Calculated properties

CsRbBa2P2 in P-4m2 by PET-OMat-S (machine-learned potential) -> formation enthalpy -0.56 eV atom⁻¹
rhombohedral Mn₂SbBi in R-3m by optB88-vdW (remark: doubtful: it includes the strain energy of another functional's geometry) -> formation enthalpy 0.28 eV atom⁻¹